Within DFT-PBEsol, a neutral Zr vacancy defect (v_{Zr}) (next to 6 N) in Zr8In2C3N3 in P-3m1, trigonal (48-atom supercell, elemental reference states) is found to have a formation energy of 4.32 eV.
A neutral N vacancy defect (v_{N}) (site 1 of 5) in Al2B4N5As in Cm, monoclinic (24-atom supercell, elemental reference states) was studied in vdW-DF (remark: doubtful: it includes the strain energy of another functional's geometry), where its formation energy equals 3.88 eV.